Simulation summary

PBE0-D3(BJ)/SMD//B3LYP-D4 predicts that the aqueous cleavage of the Zr-N bond of Zr(OH)3-NH2 (a cluster model of the oxidised surface of a nitride of Zr) by water (3 further explicit waters, in pure water, hydrolysis) (remark: this method missed its lab check; the change with temperature is unreliable; the metal has fewer neighbors than in many solids, so may react far more easily than its film; the metal may hold too few waters; ωB97M-V's barriers on metals are below measured ones) has a base-10 logarithm of the per-bond Eyring rate (s⁻¹) in neat water at 80 °C of 6.4 and a base-10 logarithm of the per-bond Eyring rate (s⁻¹) in neat water at 160 °C of 7.6.
HSE06 ΔSCF on r²SCAN geometries gives Al-site Ru (RuAl) in alpha-Al$_{2}$O$_{3}$ (space group #167) (charge -1, atom: O with 3 Al at 1.80 to 1.92 Å and 1 Ru at 2.07 Å, 2.1 Å from the defect) (remark: such values missed their lab check) a ΔE$_{B}$(O 1s) relative to the perfect crystal of -0.91 eV.
r²SCAN+rVV10 gives the band of the scissor of CH2 bonded to two C (one mode per cell) at the reacting site after the step N-H* + Si(nPr)Cl3 → N-Si(nPr)Cl2* + HCl on β-Si3N4(0001) with 6.0 NH2 and 6.0 NH per nm² (1.5 nm² cell) (remark: not checked against measurements; the product may have lower forms) an out-of-plane IR intensity per cell of 0.5 km/mol.
r²SCAN-D4//ωB97X-D3(BJ) predicts that gas-phase dissociative attachment (e + ZnF(OH) → OH⁻ + ZnF) (remark: not checked against measurements) has a thermochemical onset at 0 K of 2.40 eV.